Within LDA, AlBN2 (space group R3m) is found to have an average volume per atom of 8 Å³/atom.
Within PBEsol, MnCo₃Fe₂ (space group P4mm, tetragonal) (remark: doubtful) is found to have an average volume per atom of 10 Å³/atom.
Within PBEsol, ScHf4N4 (space group I4/m) is found to have an average volume per atom of 13 Å³/atom.
Within PET-OMat-S (machine-learned potential), GaIn₂AsSb₂ (space group P4̄m2, tetragonal) is found to have an average volume per atom of 32 Å³/atom.